Task: estimate the HSE06 ΔSCF on r²SCAN geometries result for the V_Te–V_Te center in zinc-blende CdTe (charge 0, atom: Te with 4 Cd at 2.81 to 2.99 Å, 4.5 Å from the defect) (remark: such values missed their lab check, which had only other elements).
Answer: Te 3d binding energy shift with respect to the pristine bulk -0.22 eV